Calculated properties

Crystal & Case & Functional & Remark & Quadrupole interaction constant C_Q of the ⁷¹Ga nucleus [MHz] \\
\hline
a-GaZnO (Ga:Zn = 5:1) & Ga atom (bonded to 5 O; 2.77 Å from the defect) at interstitial H (charge -1; as H on metal; nearest metals Ga at 1.6 Å, Ga at 1.7 Å, Ga at 2.8 Å, Ga at 3.0 Å and Ga at 3.1 Å) & HSE06 on r2SCAN geometries & such values missed their lab check; a learned potential made the glass; usually not the lowest form at this charge & -11.2 \\